First-principles data

We ran DFT (r2SCAN) on HoTaN2 (Pnma, No. 62) and found that its bulk modulus is 238 GPa.
When Cd3ZnS4 (Pmn21) is calculated with DFT (r2SCAN), the density is 4.63 g/cm³, the energy above competing phases is 5 meV/atom and the cohesive energy is 2.91 eV/atom.
When K3Mg2Cl7 (I4/mmm) is calculated with r²SCAN+rVV10, the density is 2.25 g/cm³, the energy above competing phases is 16 meV/atom and the cohesive energy is 3.58 eV/atom.
When AgCd (Pm-3m) is calculated with RPA on RPBE's orbitals, for r²SCAN's lowest face, the surface energy by the RPA is 1.08 J/m².
We ran r²SCAN+U on a neutral vacant vanadium site in MgV4O10 (P-1, No. 2) and found that its change of the net moment by a vacancy is -5 μB.
We ran DFT (r2SCAN) on NiSi26C27 (F-43m, No. 216) and found that its bulk modulus is 225 GPa.
We ran DFT (r2SCAN) on ReGaGe (I4mm, No. 107) and found that its density is 12.61 g/cm³, its energy above competing phases is 38 meV/atom and its cohesive energy is 4.73 eV/atom.
When the (301) surface of Y5Ir3 (P4/ncc) is calculated with DFT (r2SCAN), the work function is 3.1 eV.
When MgZrO3 (R3c) is calculated with DFT (r2SCAN), the formation energy is -3.4 eV/atom.
When BaAg2F4 (I4_1/a, No. 88) is calculated with DFT (r2SCAN), the volume is 18 Å³/atom.
When WFeP (Pnma, No. 62) is calculated with DFT (r2SCAN), the bulk modulus is 309 GPa.
We ran DFT (r2SCAN) on a (011)-oriented La2OS2 surface (P2_1/c, No. 14) and found that its surface energy is 0.7 J/m2.
We ran DFT (r2SCAN) on Zr48CrSi15 (P1) and found that its bulk modulus is 114 GPa.
We ran revTPSS on SrMg4Pd (Pmma) and found that its magnetic moment is 0.0 μB/atom.
We ran DFT (r2SCAN) on the (131) surface of Pd3Te2 (Cmcm) and found that its surface energy is 0.6 J/m2.
We ran r²SCAN+rVV10 on AgS2 (Pa-3, No. 205) and found that its magnetic moment is 0.0 μB/atom.
We ran the study of adsorption in the RPA (on RPBE's orbitals and r²SCAN's structures) on a (010)-oriented BaAg2SnTe4 surface (I222, No. 23) (sites: 1) and found that its adsorption energy of CO in the RPA is -0.23 eV.
When Ac2HgIn (Pmma, No. 51) is calculated with DFT (r2SCAN), the mean energy of a set of vacancies is 0.78 eV.
When Pt(CH5N)2(C5H6ON3)2·4H2O (P-1, No. 2) is calculated with r²SCAN+rVV10, the volume is 8 Å³/atom.
When strontium scandate (Cmcm, No. 63) is calculated with r²SCAN+rVV10, the density is 4.60 g/cm³, the energy above competing phases is 33 meV/atom and the cohesive energy is 6.78 eV/atom. In the lab, SrSc2O4 (Pnma) shows a density of 4.59 g/cm³.
We ran HSE06 with spin-orbit coupling where it matters, at 300 K on HgCd3Te4 (P-43m, No. 215) and found that its density-of-states mass of the holes in HSE06 is 0.74 mₑ.
We ran r²SCAN+rVV10 on Ba2NF (R-3m, No. 166) and found that its volume is 23 Å³/atom.
We ran r²SCAN+rVV10 on B31 nickel monosilicide and found that its formation energy is -0.5 eV/atom. As measured, it has a formation enthalpy of -20.6 kcal/mol (298 K).
We ran HSE06 (on a learned potential's structures, which DFT didn't relax again where its forces were small, with any size correction from that potential's own relaxations, and in HSE06's lattice) on Al4ZrO8 (C2/m) and found that its migration barrier for interstitial Cu along the easiest path, by HSE06 is 0.097 eV.